- bare Ru(0001), C atom (bonded to O and Cr, and to 3 Ru of the surface; one of 3 alike) of intact adsorbed Cr(CO)6, coverage 0.99 per nm²: r²SCAN ΔSCF on r²SCAN+rVV10 geometries (remark: not checked against measurements; at best metastable, as a reacted form is lower) C 1s CLS with the bare substrate's work function added, vs. gaseous Cr(CO)$_{6}$ (C site bonded to O and Cr) -3.29 eV, initial-state part of the C 1s shift (relative to C bonded to O and Cr in gaseous Cr(CO)6, after adding the adsorbate-free surface's work function) -0.01 eV, final-state (screening) part of the C 1s shift (relative to C bonded to O and Cr in gaseous Cr(CO)6, after adding the adsorbate-free surface's work function) -3.28 eV
- amorphous SiO2 with 4.1 OH per nm², C atom (in C2H6NZr; bonded to 3 H and N; one of 2 alike) of the adsorbed product of the step O-H* + (O)2Zr(NMe2)2* → (O)3Zr(NMe2)* + HNMe2 (earlier: Zr(NMe2)4 binds at O-H and loses NMe2 as HNMe2, then the grafted group loses NMe2 as HNMe2 to another O-H), coverage 0.69 per nm²: PBEsol ΔSCF on r²SCAN+rVV10 geometries (remark: not checked against measurements; one small patch, and a learned potential made the glass; the surface is metastable, as it has a lower form; the product may have lower forms) ΔE$_{B}$(C 1s) referenced to the mean of 8 C atoms bonded to 3 H and N in gas-phase TDMAZ 0.56 eV
- a-HfO$_{2}$ functionalized with OH at 6.7 groups/nm², C atom (bonded to N and 2 C; one of 2 alike) of intact adsorbed benzotriazole, surface coverage 0.84 nm⁻²: HSE06 ΔSCF on r²SCAN+rVV10 geometries (remark: not checked against measurements; one small patch, and a learned potential made the glass) core-level C 1s binding-energy shift (relative to C bonded to N and 2 C in gaseous benzotriazole, a mean over 2 such atoms) -0.83 eV
- clean CoSi$_{2}$(111) with the surface stacking sequence Si/Co/Si, C atom (bonded to 3 H and N; C-N 1.49 Å; one of 5 alike) of intact adsorbed Al(NMe2)3, surface coverage 0.91 nm⁻²: RPBE ΔSCF on r²SCAN+rVV10 geometries (remark: not checked against measurements) core-level C 1s binding-energy shift (relative to C bonded to 3 H and N in gaseous Al(NMe2)3, after adding the adsorbate-free surface's work function) -0.46 eV
- hydroxylated monoclinic ZrO2(-111), with 4.5 bridging OH per nm², C atom (in C7H12NZr; bonded to 3 H and N; one of 2 alike) of the adsorbed product of the step O-Zr(C5H5)(NMe2)2* → O-ZrH(C5H5)(NMe2)* + MeN=CH2 (earlier: ZrCp(NMe2)3 binds at O-H and loses NMe2 as HNMe2), coverage 0.75 per nm²: r²SCAN ΔSCF on r²SCAN+rVV10 geometries (remark: not checked against measurements; the product may have lower forms) C 1s XPS peak shift on the binding-energy scale, referenced to the C site bonded to 3 H and N in the gas-phase ZrCp(NMe2)3 precursor -0.74 eV, initial-state part of the C 1s shift (relative to C bonded to 3 H and N in gaseous ZrCp(NMe2)3) 0.37 eV, ΔBE_fs of C 1s referenced to C bonded to 3 H and N in gaseous ZrCp(NMe2)3 -1.11 eV
- diamond (carbon), substitutional Be paired with interstitial H, charge -1, atom: C with 3 C at 1.51 Å and 1 Be at 1.59 Å, 1.6 Å from the defect: r²SCAN ΔSCF (remark: such values missed their lab check; one k-point can split like atoms by about 0.3 eV) C 1s XPS chemical shift relative to the defect-free host -3.16 eV, initial-state component of the carbon 1s XPS chemical shift, referenced to the defect-free host -3.30 eV, screening contribution to the C 1s binding-energy shift with respect to the pristine crystal 0.14 eV
- TiO$_{2}$(110) (rutile, clean surface), C atom (in C6H14N; bonded to H, N and 2 C; one of 2 alike) of the adsorbed product of the step SiH3(NiPr2) → SiH3* + NiPr2*, surface coverage 0.87 nm⁻²: r²SCAN ΔSCF on r²SCAN+rVV10 geometries (remark: not checked against measurements; the product may have lower forms) core-level C 1s binding-energy shift (relative to C bonded to H, N and 2 C in gaseous SiH3(NiPr2)) -0.15 eV, initial-state part of the C 1s shift (relative to C bonded to H, N and 2 C in gaseous SiH3(NiPr2)) 1.21 eV, final-state (screening) part of the C 1s shift (relative to C bonded to H, N and 2 C in gaseous SiH3(NiPr2)) -1.36 eV
- nitrided SiO$_{2}$/4H-SiC (polar faces), C atom (bonded to 1 F at 1.43 Å and 3 Si at 1.90 to 1.96 Å; bonded to the added F; 0.9 Å into the 4H-SiC from the interface at the C face (000-1) of 4H-SiC) at a C dangling bond (backed by three Si) with added F (charge 0; 0.2 Å into the 4H-SiC from the interface at the C face (000-1) of 4H-SiC) in a stack: r²SCAN ΔSCF on HSE06 geometries (remark: atoms' shifts narrowly missed their lab check; one small model of the interface) shift in the carbon 1s core-electron binding energy from its mean inside the pristine 4H-SiC 2.53 eV